Q: What does DFT (r2SCAN) give for Li₅N₂Ni (P2/m)?
A: The formation energy per atom is -0.41 eV per atom.